Formula & Case & Theory & Remark & Soft-mode wavenumber along c [cm⁻¹] & c-axis soft-mode contribution normalized to the c-axis ionic dielectric constant \\
\hline
SrHfO$_3$ in the perovskite structure with 1 vacant Hf site and 2 vacant O sites for every 8 formula units & lowest arrangement found, stress-free, space group P1, pseudocubic axes a ≤ b ≤ c & r2SCAN+rVV10 & this method missed its lab check & 246 & 0.14 \\